Computed values

Compound	Space group	Method	Result
CaLa₂Y₆	P1̄, #2	r2SCAN meta-GGA	electrons per atom (filled shells, La 5d) 2.5; band centre from the Fermi level (filled shells, La 5d) -1.02 eV; electrons per atom (filled shells, La 4f) 0.1; band centre from the Fermi level (filled shells, La 4f) -0.59 eV; electrons per atom (filled shells, Y 4d) 2.0; band centre from the Fermi level (filled shells, Y 4d) -0.88 eV
Cs2ScTe3O12	R-3m	r2SCAN meta-GGA	electrons per atom (filled shells, Cs 5p) 6.0; band centre from the Fermi level (filled shells, Cs 5p) -5.67 eV; electrons per atom (filled shells, Sc 3d) 1.2; band centre from the Fermi level (filled shells, Sc 3d) -2.54 eV; electrons per atom (filled shells, Te 5s) 0.6; band centre from the Fermi level (filled shells, Te 5s) -9.57 eV
Tl₃VCl₆	P2₁/c, #14	r2SCAN+U+rVV10	volume 28 Å³ per atom
C₇H₁₂O₂	P2₁, #4	r2SCAN+rVV10	hole mass (along a) 2.2 m_e; hole mass (along b) 5.5 m_e
NaAg2	Fd-3m	r2SCAN meta-GGA	states at the Fermi level per eV per atom of its element (Ag 4d) 0.036
RbCrP₂Se₅S₂	C2, #5	r2SCAN+rVV10 shifted to the HSE06 gap	refractive index at long wavelengths 2.47; electronic permittivity 6.09; refractive index at 589 nm 2.71; birefringence at long wavelengths 0.233; birefringence at 589 nm 0.354; onset of direct absorption at 1 per μm 2.59 eV
Na3P11	Pbcn	r2SCAN meta-GGA	hole mass (along c) 2.9 m_e; hole mass (along b) 5.8 m_e; hole mass (along a) 7.1 m_e
Ba4Pa3VO12	Im-3m	r2SCAN meta-GGA	reflectance (450 nm) 13 %; reflectance (550 nm) 12 %; reflectance (633 nm) 18 %; reflectance (650 nm) 18 %
YNi3As2	P-3m1	r2SCAN meta-GGA	nearest neighbours (Ni–As) 2.33 Å; nearest neighbours (Ni–Ni) 2.52 Å; nearest neighbours (Y–As) 2.94 Å
NiAu₆Zn₁₂	R3̄m, #166	r2SCAN meta-GGA	field gradient Vzz (Ni) -1.18 ×10²¹ V/m²; field gradient's asymmetry (Ni) 0.00; quadrupole coupling size (Ni) 4.62 MHz; highest NQR line (Ni) 2.31 MHz
NbMoMn₄	F4̄3m, #216	r2SCAN meta-GGA	largest spin moment within a sphere 2.99 μB; best other order less best altermagnet -19 meV per magnetic atom
V₆Rh₅Ir	C2/m, #12	r2SCAN meta-GGA	net spin moment (with spin-orbit coupling) 1.63 μB per formula unit